ordered Hf<sub>0.5</sub>Zr<sub>0.5</sub>O<sub>2</sub> (space group Pc), La<sub>Hf</sub>–H<sub>i</sub>, polar orthorhombic phase, Hf and Zr in alternate (001) planes, charge -1, spin 1/2, about C1 symmetry, nucleus: Hf with 7 O at 2.07 to 2.20 Å, 3.39 Å from the atom with the most spin | hybrid DFT (HSE06) (remark: hardly checked against measurements for such a metal; this charge is never the stable one; the isotropic part lacks core polarization) | smallest-magnitude principal value of the ¹⁷⁷Hf hyperfine tensor -2.29 MHz | ¹⁷⁷Hf A-tensor eigenvalue of intermediate magnitude -6.73 MHz | hafnium-177 hyperfine interaction tensor eigenvalue farthest from zero -7.65 MHz
gas-phase dissociative ionization e⁻ + Al(OH)(Me-amd)2 → Al(Me-amd)2⁺ + OH + 2 e⁻, Me-amd: N,N'-dimethylacetamidinato | r2SCAN-D4//ωB97X-D3(BJ) (remark: not checked against measurements) | E<sub>th</sub> (thermochemical, 0 K) 9.19 eV
substitutional Ti on Co sites at the Σ11 (113)[1-10] symmetric tilt grain boundary of fluorite-type CoSi<sub>2</sub>, one segregated atom for every 0.94 nm² of boundary | RPBE (remark: not checked against measurements; the solute relaxes over 1 Å off that site) | segregation energy from its most stable form, off the lattice sites beside an empty Co site, in bulk CoSi2 (negative if bound) (most stable site) -1.10 eV
an extra P atom in amorphous Ru50Zr50, relaxed from the largest voids, mean over sites | DFT (r2SCAN) (remark: this method missed its lab check; a learned potential made the glass; single hops understate the barrier to diffusion) | lowest hopping barrier (single jump) 0.75 eV